r2SCAN predicts that C substituting for Si at the C-core 30° basal Shockley partial dislocation in SiC (P63mc) (4H polytype, Burgers vector 1/3⟨1-100⟩, line along ⟨11-20⟩, glide plane (0001), core structure: glide set, with its core atoms paired along the line, one defect per 12.3 Å of line) (remark: not checked against measurements) has a transition level above the bulk valence band (0/-1, at the core) of 1.77 eV.

r2SCAN predicts that the gallium vacancy in the core of the 90° Ga-core Shockley partial in GaSb (F-43m) (Burgers vector 1/6⟨112⟩, line along ⟨110⟩, glide plane (111), core structure: glide set, with the double-period reconstruction, one defect per 17.3 Å of line) (remark: not checked against measurements) has a transition level above the bulk valence band (0/-1, in the bulk) of 0.06 eV, a transition level above the bulk valence band (-1/-2, in the bulk) of 0.15 eV and a transition level above the bulk valence band (-2/-3, in the bulk) of 0.28 eV.

r2SCAN gives Ir substituting for Si at the 90° Shockley partial in Si (Fd-3m) (Burgers vector 1/6⟨112⟩, line along ⟨110⟩, glide plane (111), core structure: glide set, with the single-period reconstruction, one defect per 15.4 Å of line) (remark: not checked against measurements) a transition level above the bulk valence band (0/-1, at the core) of 0.21 eV, a transition level above the bulk valence band (+1/0, in the bulk) of 0.45 eV and a transition level above the bulk valence band (0/-1, in the bulk) of 0.76 eV.

HSE06 on r2SCAN geometries predicts that P-site C impurity at the Lomer edge dislocation with Ga core in GaP (F-43m) (Burgers vector 1/2⟨110⟩, line along ⟨110⟩, glide plane (001), core structure: 5/7 ring, one defect per 15.4 Å of line) (remark: not checked against measurements; includes the potential of a charged line, which depends on the cell; the crystal between the cell's cores is strongly sheared) has a transition level above the bulk valence band (+1/-1, at the core) of 0.87 eV.

r2SCAN predicts that As-core 30° Shockley partial with As on the Al site, in AlAs (F-43m) (Burgers vector 1/6⟨112⟩, line along ⟨110⟩, glide plane (111), core structure: glide set, with its core atoms paired along the line, one defect per 16.1 Å of line) (remark: not checked against measurements) has a transition level above the bulk valence band (0/-2, at the core) of 1.02 eV, a transition level above the bulk valence band (+2/+1, in the bulk) of 0.39 eV and a transition level above the bulk valence band (+1/0, in the bulk) of 0.87 eV.

r2SCAN gives Co substituting for Al at an a-type threading edge dislocation (TED) in AlN (P63mc) (Burgers vector 1/3⟨11-20⟩, line along [0001], glide plane (1-100), core structure: 4 ring, one defect per 10.0 Å of line) (remark: not checked against measurements) a transition level above the bulk valence band (+1/0, at the core) of 0.71 eV, a transition level above the bulk valence band (0/-1, at the core) of 1.90 eV, a transition level above the bulk valence band (+1/0, in the bulk) of 0.55 eV, a transition level above the bulk valence band (0/-1, in the bulk) of 1.86 eV and a transition level above the bulk valence band (-1/-2, in the bulk) of 4.73 eV.

r2SCAN gives nitrogen on the sulfur site at the undissociated screw dislocation in ZnS (F-43m) (Burgers vector 1/2⟨110⟩, line along ⟨110⟩, core structure: shuffle set, in the middle of a six-membered ring, one defect per 15.2 Å of line) (remark: not checked against measurements) a transition level above the bulk valence band (+1/-1, at the core) of 0.25 eV and a transition level above the bulk valence band (0/-1, in the bulk) of 0.12 eV.

r2SCAN gives Ga on P's site at the In core of the 30° Shockley partial in InP (F-43m) (Burgers vector 1/6⟨112⟩, line along ⟨110⟩, glide plane (111), core structure: glide set, with its core atoms paired along the line, one defect per 16.7 Å of line) (remark: not checked against measurements) a transition level above the bulk valence band (+1/0, in the bulk) of 0.26 eV, a transition level above the bulk valence band (0/-1, in the bulk) of 0.54 eV and a transition level above the bulk valence band (-1/-2, in the bulk) of 0.87 eV.

r2SCAN predicts that interstitial Zn at the perfect screw dislocation in GaAs (F-43m) (Burgers vector 1/2⟨110⟩, line along ⟨110⟩, core structure: glide set, reconstructed with a double period, one defect per 16.0 Å of line) (remark: not checked against measurements) has a transition level above the bulk valence band (+2/0, in the bulk) of 0.55 eV.